Computed values

According to ωB97X-D3(BJ), the gas-phase protolysis Ni(CH2CHCH2)Cp + PH3 → Ni(PH2)Cp + CH3CHCH2 has a new H–C bond length in the second product of 1.10 angstrom and a MBO of the newly formed H–C bond in product 2 of 0.96.

According to harmonic transition-state theory on RPBE//rev-vdW-DF2, the reaction Ni(cyclo[CCHCHCHCH])(NO)* → Ni(NO)* + cyclo[CCHCHCHCH]* on Al-terminated NiAl(100) (remark: an adsorbate's ring lies on the surface, and has nearly left its metal; a lower path, on which other bonds change too, may exist) has a log10 of the forward rate constant in s⁻¹ at 200 °C of 4.5, a log10 of the forward rate constant in s⁻¹ at 300 °C of 5.9 and a log10 of the forward rate constant in s⁻¹ at 400 °C of 7.0.

At the r2SCAN+rVV10//rev-vdW-DF2 level, the CO2 adsorbate on Ir(100) (remark: the same calculation in rev-vdW-DF2 missed its lab check on binding energies) shows a G_ads (harmonic), 10 Pa, 200 °C of 0.60 eV, a G_ads (harmonic), 10 Pa, 300 °C of 0.86 eV and a G_ads (harmonic), 10 Pa, 400 °C of 1.11 eV.

At the PBEsol ΔSCF on r2SCAN+rVV10 geometries level, a surface Ta atom (bonded to 5 O, and to O of the adsorbate; 1.9 Å below the adsorbate-free surface's top heavy atom) beside intact adsorbed MoO2Cl2 on amorphous Ta2O5 surface at a coverage of 4.7 OH per nm² (θ = 0.79 nm⁻²) (remark: its lab check passed, but had no case like this; one small patch, and a learned potential made the glass; the surface is metastable, as it has a lower form; less sure for a transition metal in a compound) shows an EB(Ta 4f7/2) − EB(substrate Ta 4f7/2) of -0.02 eV.

At the r2SCAN level, B occupying Si sites at the (211) twin boundary of C11b WSi2 (Si substitutional site, 1.2 Å off the boundary plane, 1 solute/0.85 nm²) (remark: not checked against measurements) shows a solute segregation energy, referenced to a substitutional site in bulk WSi2 (negative values favour segregation) of -0.36 eV.

At the r2SCAN+rVV10 level, HfO2 (Pca2₁) doped with Ti at 6.25% of the cation sublattice (Hf30Ti2O64 SQS (one configuration), (001) film strained biaxially by +2%, collective polarization reversal, anions crossing the cation planes, Pbcm-mediated) (remark: not checked against measurements) shows a ferroelectric switching energy barrier of 166.6 meV per formula unit, an end-point energy difference of the switching path (final minus initial) at fixed dopant arrangement of 0.1 meV per formula unit and a ferroelectric polarization Ps along c, half of the total reversal 2P_s of 74.5 μC/cm2.

According to PBEsol, a single Ti adatom on Mo(110) under 3% of biaxial tension (remark: the same calculation in r2SCAN+rVV10 missed its lab check on metal adatoms) has an adatom adsorption energy, E_ads = E(slab+atom) − E(slab) − E(atom) of -5.658 eV.

At the HSE06 level, an O vacancy plus N close to the interface between Al2O3 and the (0001) face of Al0.25Ga0.75N (0.8 Å deep in a-Al2O3 on Ga-face Al0.25Ga0.75N (0001), interface 1) (remark: one site in one model) shows a net spin magnetic moment in charge state +3 of 0.00 Bohr magnetons, a nearest-neighbour distance of the N atom (N–N), q = +3 of 1.245 angstrom, a q_IAO(N), charge state +3 of -0.26 e and a largest atomic Hirshfeld spin population, on N, charge state +3 of 0.15 Bohr magnetons.

According to BEEF-vdW on rev-vdW-DF2 geometries, an ordered monolayer of the phosphonic acid C11H25O4P (R-PO(OH)2 → RPO3H* + ½ H2, R = 11-hydroxyundecyl) on clean Pt(111) (Γ = 3.75 molecules nm⁻², 1/cell) (remark: this kind of calculation missed its lab check; such changes were mostly too negative) has a coating-induced work function change of -1.16 eV.

According to r2SCAN, a Ge3≡Ge• dangling bond near the SiO2/Ge(001) interface (0.7 Å into the Ge from interface 1, total charge 0, reaction: Ge• + HCl → Ge-Cl + H) (remark: one path at one site in one model; the released atom ends up bonded, not free; an end point may not be fully relaxed; the reactants have a lower arrangement; not checked against measurements) has an energy change of the reaction (products minus reactants) of -0.37 eV.

At the r2SCAN level, a Ga atom (bonded to 4 O at 1.83 to 1.88 Å) (the lower in coupling of 2 such) in amorphous multicomponent oxide with In, Ga and Zn cations in a mole ratio of 1:2:1 (non-defective cell, melt-quench realization 6) (remark: such values missed their lab check; a learned potential made the glass) shows a NQCC C_Q for Ga-71 of -9.7 MHz and an asymmetry parameter η of the electric field gradient tensor of 0.15.

At the HSE06 on r2SCAN geometries level, an O atom (bonded to 1 Ga and 2 Zn; 3.77 Å from the defect) at an O vacancy holding one H (charge -1; as H on metal; the missing O was bonded to 4 Zn; nearest metals Zn at 1.8 Å, Zn at 1.8 Å, Zn at 2.0 Å, Zn at 2.2 Å and Ga at 3.1 Å) in a-GaZnO (Ga:Zn = 1:2) (remark: such values missed their lab check; a learned potential made the glass; it may ionize in a larger cell; metals trap two of the electrons, and in HSE06 such forms are almost never as stable as charge +1) shows an electric quadrupole coupling constant C_Q of the O-17 nucleus of 5.21 MHz.

At the r2SCAN on HSE06 geometries level, the point defect Co_Ti in anatase (TiO2) (charge -1, spin 2, about Cs symmetry, nucleus: O with 2 Ti at 1.87 to 1.88 Å and 1 Co at 2.09 Å, 2.09 Å from the atom with the most spin) (remark: in a test radical the isotropic part was over 25% off the all-electron value) shows an a_iso(¹⁷O) of -13.0 MHz and an A_dip(¹⁷O) (A∥ = A_iso + 2A_dip) of -4.00 MHz.

According to HSE06 (partly with r2SCAN force constants) + T-matrix and Boltzmann transport, interstitial Na in wurtzite GaN (P63mc) (charge +1, no free-carrier scattering, 1e20 defects/cm³, averaged over directions) (remark: the same calculation in r2SCAN missed its lab check on dopants that give free carriers; the defect's scattering is probably a little low) has a 200 K lattice thermal conductivity of 239 W/(m·K), a 400 K lattice thermal conductivity of 108 W/(m·K) and a 600 K lattice thermal conductivity of 72.0 W/(m·K).

At the r2SCAN level, the (Al_Ga + Li_i) complex in monoclinic Ga2O3 (q = +1, 6-fold coordinated Ga site, host Ga–O bond lengths 1.94–2.07 Å) (remark: such values missed their lab check) shows an O 1s binding energy shift from the defect-free crystal in the initial-state approximation, for one atom 3.3 Å from the defect centre (lower value of 2 site types at this distance) of 0.37 eV, an initial-state O 1s core-level binding energy shift relative to the pristine crystal for an atom 3.3 Å from the defect center (higher value of 2 inequivalent site types at that distance) of 0.55 eV, an O 1s EB(defective) − EB(pristine) in the initial-state picture for an atom 3.4 Å from the defect centre of 0.21 eV, an O 1s EB(defective) − EB(pristine) in the initial-state picture for an atom 3.5 Å from the defect centre of 0.39 eV, an O 1s EB(defective) − EB(pristine) in the initial-state picture for an atom 4.7 Å from the defect centre of 0.52 eV and an O 1s EB(defective) − EB(pristine) in the initial-state picture for an atom 5.2 Å from the defect centre of 0.52 eV.

At the r2SCAN on HSE06 geometries level, the point defect Ca_Al in 2H-AlN (charge 0, spin 1/2, about Cs symmetry, nucleus: Al with 4 N at 1.87 to 1.90 Å, 4.53 Å from the atom with the most spin, mean of 2 alike) (remark: the isotropic part lacks core polarization) shows an isotropic hyperfine parameter a for ²⁷Al of 1.76 MHz and a ²⁷Al anisotropic hyperfine constant b (A∥ = a + 2b) of 1.73 MHz.

According to r2SCAN, GaN (wurtzite), Li content 12.5% and Ta content 12.5% of cation sites (zero stress, single Ga36Li6Ta6N48 SQS, homogeneous polarization switching via the nonpolar h-BN-like phase) (remark: not checked against measurements) has a ferroelectric switching energy barrier of 215.9 meV per formula unit, an end-point energy difference of the switching path (final minus initial) at fixed dopant arrangement of -14.0 meV per formula unit and a ferroelectric polarization Ps along c, half of the total reversal 2P_s of 115.0 μC/cm2.

According to HSE06 on r2SCAN+rVV10 geometries, non-polar orthorhombic (Pbcn) Hf0.75Zr0.25O2 with Ca on 3.12% of the cation sites and compensating vacancies on 1.56% of the O sites (stress-free, one quasi-random Hf23Zr8CaO63 cell) (remark: not checked against measurements) has a relative energy with respect to the ferroelectric Pca2_1 phase of 34.2 meV per formula unit.

According to r2SCAN on HSE06 geometries, the (Ca_Zr + Si_Zr) complex in monoclinic ZrO2 (charge -1, spin 1/2, about C1 symmetry, nucleus: Zr with 7 O at 2.07 to 2.28 Å, 2.18 Å from the atom with the most spin) (remark: this charge is never the stable one) has a ⁹¹Zr quadrupole coupling constant CQ of 13.1 MHz and a Voronoi spin population of the atom of -0.001 electrons.

According to ωB97X-D3(BJ), the gas-phase MoO2I2 + TiCl4 ligand-exchange product complex before dissociation into MoO2ClI and TiCl3I (total electron spin 0) has a Mo–I separation for the bond that undergoes scission in the reaction of 2.76 angstrom, a bond order (Mayer) of the Mo–I bond broken on going from reactants to products of 0.82, a Ti–Cl separation for the bond that undergoes scission in the reaction of 4.19 angstrom, a bond order (Mayer) of the Ti–Cl bond broken on going from reactants to products of 0.00, a distance between the Mo and Cl atoms that become bonded in the reaction of 2.25 angstrom and a Mayer bond order of the Mo–Cl bond formed in the reaction of 1.11.

According to r2SCAN+rVV10, a neutral B atom on Ga's site in GaN(11-20) surface without adsorbates (1.14 nm² supercell) has an average bond length between B in the outermost atomic layer and its host neighbors of 1.49 angstrom, an average B–host bond length for B in the second atomic layer of 1.65 angstrom, an average B–host bond length for B in the third atomic layer of 1.66 angstrom, a mean host–B bond length, layer 4 of 1.66 angstrom and a mean length of the B atom's bonds to the host in the fifth atomic layer of 1.66 angstrom.

According to RPBE//r2SCAN+rVV10, the etch reaction SrF2(s) + PMe3(g) → SrF2(PMe3)(g) of solid SrF2 (Fm-3m) (remark: only r2SCAN+rVV10 has a lab check's verdict) has an overall ΔE per removed atom of 2.77 eV.

According to HSE06, the (F_O + Ti_Hf) complex in ordered Hf0.5Zr0.5O2 (Pc) (polar orthorhombic phase, Hf and Zr in alternate (001) planes, charge -1, spin 1, on the O site with 2 Hf and 1 Zr at a mean 2.11 Å, about C1 symmetry, nucleus: Hf with 7 O at 2.06 to 2.29 Å, 3.5 Å from the atom with the most spin) has a Voronoi spin population of the atom of 0.003 electrons and an integrated d spin density inside the atomic PAW sphere of 0.003 electrons.

According to HSE06 on r2SCAN geometries, an In atom (bonded to 5 O; to 6 O without the defect; 2.56 Å from the defect) at an O vacancy holding one H (charge +1; as H on metal; the missing O was bonded to 4 In; nearest metals In at 2.2 Å, In at 2.2 Å, In at 2.5 Å, In at 2.6 Å and Ga at 3.6 Å) in a-InGaO (In:Ga = 2:1) (remark: such values missed their lab check, which had only other elements; a learned potential made the glass) has a C_Q(¹¹⁵In) of 341 MHz.

According to B3LYP-D4/C-PCM, the AlF2(H2O)-NHAl(OH)2(H2O) cluster model of AlN in the second intermediate state of aluminum–nitrogen bond scission by HF2⁻ in water (3 further explicit waters, etchant at 1 mol/L, a path on which the metal first binds the new group; at this point: with the bond whole and a new group other than water on the metal) has an Al–N_LG distance (LG: leaving group) of 2.043 angstrom.

At the r2SCAN level, Al on Si's site next to Ge on Si's site in alpha-quartz SiO2 (P3221) (net spin 2 μB at charge +1 and 1 μB at charge 0, in a metastable form at charge +1) (remark: the pair isn't bound at some charges; one charge would lose its carrier to a band; depends on the cell's size; from an extrapolated curve; such barriers missed their lab check, and real ones can be far lower) shows a Marcus barrier height for hole trapping at the defect with charge 0 of 0.23 eV.

At the r2SCAN-D4//ωB97X-D3(BJ) level, an intermediate minimum on the potential energy surface for the gas-phase ligand exchange WOCl4 + Ga(CH3)3 → WO(CH3)Cl3 + Ga(CH3)2Cl (2S+1 = 1, both reactant-side and product-side bonds present) (remark: not checked against measurements) shows an enthalpy relative to the separated reactants at 298 K of -14.0 kJ mol⁻¹.

According to rev-vdW-DF2, HfI4(ads) → HfI3(ads) + I(ads) on HfN(100) with mixed Hf/N termination (remark: this method missed its lab check) has an Ea from the adsorbed reactant of 0.72 eV and an ETS relative to the gas-phase reactant of -4.08 eV.

According to rev-vdW-DF2, an ordered monolayer of the phosphonic acid C11H23O3P (R-PO(OH)2 → RPO3H* + ½ H2, R = undec-10-enyl) on clean Ni(111) (Γ = 4.81 molecules nm⁻², 1/cell) has a no. of gauche bonds in tails of 0 per cell, a mean number of adsorbate–substrate bonds of 2 per molecule and a mean bond length between adsorbate O and surface Ni of 1.97 angstrom.

According to PBEsol on HSE06 geometries, N on O's site next to Si on Hf's site in HfSiO4 (I41/amd) (charge 0, spin 1/2, about Cs symmetry, nucleus: O with 1 Si at 1.63 Å and 2 Hf at 2.11 to 2.27 Å, 2.92 Å from the atom with the most spin, mean of 2 alike) has an a_iso(¹⁷O) of -3.83 MHz, an A_dip(¹⁷O) (A∥ = A_iso + 2A_dip) of -3.28 MHz and a Voronoi spin population of the atom of 0.020 electrons.

According to dielectric-dependent range-separated hybrid r2SCAN, Y on Mo's site beside a vacancy of Te in free-standing monolayer 2H-MoTe2 (remark: such values missed their lab check) has a (2−/−) CTL above the VBM of 1.64 eV, a (2−/−) CTL below the CBM of 0.27 eV and a charge-state transition energy E(-1/-2) on the absolute vacuum scale of -3.76 eV.

At the PBEsol level, Mo2C (Pbcn) (ζ-Fe2N type, a < c < b, (010)[001] shear, other stresses relaxed) (remark: not checked against measurements; in r2SCAN an instability sets in before the peak) shows an engineering shear strain at peak shear stress of 21 %.